With r2SCAN+rVV10 with HSE06 band edges, we obtain for a cubic CsF(100)/cubic CsPbF₃(100) stack a valence offset (film less substrate) of -3.57 eV and a conduction offset (film less substrate) of 1.02 eV.
With r2SCAN+rVV10 with HSE06 band edges, we obtain for a cubic Li₂Te(111)/trigonal CaI₂(0001) stack a valence offset (film less substrate) of 2.78 eV and a conduction offset (film less substrate) of 1.42 eV.
Calculations on a cubic ZnSe(111)A/trigonal La₂O₃(0001) stack with r2SCAN+rVV10 with HSE06 band edges yield a valence offset (film less substrate) of 2.06 eV and a conduction offset (film less substrate) of -0.877 eV.
Calculations on P63mc BeO(10-10) on Pnnm RuSb2(010) with r2SCAN+rVV10 with HSE06 band edges yield a valence offset (film less substrate) of -3.13 eV and a conduction offset (film less substrate) of 5.94 eV.
Calculations on a hexagonal InGaO₃(11-20)/cubic CdS(110) stack with r2SCAN+rVV10 with HSE06 band edges yield a valence offset (film less substrate) of -1.31 eV and a conduction offset (film less substrate) of -0.124 eV.
With r2SCAN+rVV10 with HSE06 band edges, we obtain for R-3 BaSnF6(01-12) on F-43m CdS(110) a valence offset (film less substrate) of -4.07 eV and a conduction offset (film less substrate) of 1.57 eV.
Calculations on a tetragonal LaOBr(001)/orthorhombic CsPbBr₃(010) stack with r2SCAN+rVV10 with HSE06 band edges yield a valence offset (film less substrate) of -1.99 eV and a conduction offset (film less substrate) of 1.37 eV.
Calculations on a monoclinic La₂SiO₅(010)/hexagonal MoS₂(0001) stack with r2SCAN+rVV10 with HSE06 band edges yield a valence offset (film less substrate) of -1.32 eV and a conduction offset (film less substrate) of 3.47 eV.
With r2SCAN+rVV10 with HSE06 band edges, we obtain for a rhombohedral SrZrN₂(10-14)/monoclinic ScTaO₄(010) stack a valence offset (film less substrate) of 2.65 eV and a conduction offset (film less substrate) of -2.00 eV.
With r2SCAN+rVV10 with HSE06 band edges, we obtain for a cubic SrF₂(110)/rhombohedral BiFeO₃(11-20) stack a valence offset (film less substrate) of -3.44 eV and a conduction offset (film less substrate) of 2.25 eV.
With r2SCAN+rVV10 with HSE06 band edges, we obtain for a cubic GaP(110)/cubic LaAlO₃(110) stack, lattice match 2 a valence offset (film less substrate) of 3.20 eV and a conduction offset (film less substrate) of 0.544 eV.
With r2SCAN+rVV10 with HSE06 band edges, we obtain for an orthorhombic Al₄CO₄(110)/orthorhombic AlGaN₂(010) [wurtzite (10-10)] stack a valence offset (film less substrate) of 0.555 eV and a conduction offset (film less substrate) of 1.38 eV.